First-principles data

Compound & System & Method & Remark & Result \\
\hline
beryllium- and zirconium-codoped wurtzite GaN, with 4.17% and 4.17% of cation sites occupied, respectively & stress-free, one quasi-random Ga44Be2Zr2N48 cell, uniform polarization reversal through the layered hexagonal structure & r2SCAN+rVV10 & this method missed its lab check; real films switch at far lower fields & intrinsic coercive field from the path's steepest slope (forward) 34.6 MV/cm; intrinsic coercive field from the path's steepest slope (backward) 34.2 MV/cm \\
B_Ta defect at a depth of 3.3 Å in N-terminated ε-TaN(101̄1) & B relaxes off the site & rev-vdW-DF2 & - & distance from B to the nearest Ta 2.32 Å \\
P at the Σ7 (321)[-111] symmetric tilt grain boundary in fcc Cu & one solute atom per 0.96 nm² & RPBE & the same calculation in r2SCAN missed its lab check & segregation energy from a substitutional site in bulk Cu (negative if bound) (most stable site) -0.79 eV \\
Ga₂O₃ with an amorphous structure & Ga atom (neighbours O at 1.85, 1.87, 1.87 and 1.90 Å; nearest metal Ga at 2.97 Å; 2.41 Å from the defect) at interstitial H (charge +1; as a hydroxyl; nearest metals Ga at 2.4 Å, Ga at 2.7 Å, Ga at 3.1 Å, Ga at 3.3 Å and Ga at 3.3 Å) & HSE06 ΔSCF on r2SCAN geometries & not checked against measurements; a learned potential made the glass; without the cell's charged background, about 0.2 eV higher per unit of positive charge & core-level Ga 2p binding-energy shift (relative to its element's mean in the defect-free film) 0.72 eV \\